First-principles data

ZnEt2 adsorbed on bare α-MoO3(010), coverage 0.77 × 10¹⁴ cm⁻², molecular state / r²SCAN+rVV10 (remark: the program warned about an electronic state; the gap nearly closes, so it's sensitive to the cell and method; at best metastable, as a reacted form is lower in r2SCAN+rVV10) / net Bader charge on the adsorbate: 0.88 e / vacuum level shift on adsorption: -1.20 eV / magnitude of the adsorbate's Hirshfeld spin moment: 0.96 μB
bare W(110), reaction MoCl5 → MoCl4* + Cl* at a full inhibitor layer of trimethoxy(propyl)silane (bound by Si(nPr)(OMe)3 → SiC5H13O2* + CH2O* + ½ H2; 2.0 per nm²), less one molecule per cell,, 1.48 nm² cell / optB88-vdW//r²SCAN+rVV10 (remark: not checked against measurements; from a constrained structure, not a true saddle; other bonds change too; the reference layer relaxed to a lower form) / transition-state energy (relative to the separated reactants): -5.64 eV / shift of the transition-state energy by the inhibitor (inhibited less uninhibited surface, each at its best site): 0.35 eV
gaseous CHF2CN, name: difluoroacetonitrile / ωB97M-V//ωB97X-D3(BJ) (remark: the ion is at best metastable) / C 2p share of the extra electron's orbital in the much stretched anion: 45 % / F 2p share of the extra electron's orbital in the much stretched anion: 26 % / N 2p share of the extra electron's orbital in the much stretched anion: 22 % / root-mean-square radius of the extra electron's orbital in the much stretched anion: 1.8 Å
electron-induced heterolytic cleavage TaHF4 → TaHF3⁺ + F⁻ in the gas phase / CCSD(T)//ωB97X-D3(BJ) (remark: not checked against measurements) / thermochemical threshold energy at 0 K: 10.38 eV
gas-phase reaction AlMe3(PH3) → AlMe3 + PH3 / r²SCAN-D4//PBE0-D3(BJ) (remark: this method missed its lab check) / bond dissociation enthalpy at 298 K: 45.0 kJ/mol
reaction CH3C(C)CH* + O* → CH2C(C)CH* + OH* on the Ru(10-15) surface / rev-vdW-DF2 (remark: not checked against measurements) / reaction energy (each species adsorbed separately): 0.65 eV
polar orthorhombic (Pca21) HfO2 with Ce on 6.25% of the cation sites, with the dopants filling adjacent cation planes in turn, normal to the polar phase's c axis, stress-free, Hf30Ce2O64 cell / hybrid DFT (HSE06) (remark: not checked against measurements) / lattice constant a: 5.265 Å / lattice constant b: 5.061 Å / lattice constant c: 5.087 Å
acetylacetonate (acac) adlayer on Ni/Si-terminated NiSi(111), 1.16 nm² cell, acac: acetylacetonate / rev-vdW-DF2 (remark: a wider cell binds a lone adsorbate more strongly) / work function (0.9 per nm²): 4.01 eV / mean Bader charge per adsorbate (0.9 per nm²): -1.96 e
AlZr2 (#140), at the r2SCAN equilibrium geometry / LAK + Boltzmann transport with a constant mean free path (remark: not checked against measurements) / transverse orbital magnetoresistance Δρ/ρ (averaged over three axes, with field times mean free path at 100 T nm): 3.0 % / transverse orbital magnetoresistance Δρ/ρ (averaged over three axes, with field times mean free path at 1000 T nm): 56 % / longitudinal orbital magnetoresistance Δρ/ρ (averaged over three axes, with field times mean free path at 100 T nm): 1.5 % / longitudinal orbital magnetoresistance Δρ/ρ (averaged over three axes, with field times mean free path at 1000 T nm): 20 %
thermal ALD of CuAl2 on Al-terminated θ-CuAl2(001) from Cu(dmap)2, then Al(CH3)3, then H2, doses: 10 Pa for 2 s then 100 Pa for 10 s then 100 Pa for 10 s, with 5 s purges, dmap: 1-dimethylamino-2-propoxide / a mean-field microkinetic model on optB88-vdW//rev-vdW-DF2 (worse than guessing on published processes) (remark: this model missed its lab check; the precursor already loosens a ligand as it lands; the model has no sink for the precursor's carbon, so any that stays limits growth; saturation is unsure, as dense layers rebuild the surface; the cycles deposit an excess of the co-reactant's metal, with solid Al2O3 favoured; the co-reactant alone keeps depositing its own metal) / net Al growth per cycle (400 °C): 2.8 atoms/nm² / net Cu growth per cycle (400 °C): 0.028 atoms/nm²
a-SiO2 slab with 4.1 surface OH per nm², reaction O-[C5H13O2Si]* + Hf(NMe2)4 → O-Hf(NMe2)3* + [C5H13O2Si]NMe2 (Hf(NMe2)4 = tetrakis(dimethylamido)hafnium) at a full inhibitor layer of trimethoxy(propyl)silane (bound by Si(nPr)(OMe)3 + H* → SiC5H13O2* + CH4O; 2.8 per nm²), 1.45 nm² of surface per supercell / r²SCAN+rVV10 (remark: not checked against measurements; one patch of a glass that a learned potential made; the slab has a lower form) / transition-state energy (relative to the separated reactants): 1.93 eV / activation barrier (from the adsorbed state): 2.62 eV / reaction energy (from the separated reactants to the adsorbed products): 0.80 eV / reaction energy (from the separated reactants to the separated products): 0.13 eV
gas-phase reaction SiCl3N(C(CH3)(NCH3))(CH3) → CH3NC(CH3)NCH2 + SiHCl3 / transition-state theory on PBE0-D3(BJ) with Lindemann falloff (remark: the same calculation in ωB97M-V missed its lab check on main-group rates) / log10 of the rate constant in s⁻¹ (300 °C, in 100 Pa of N2): -10.2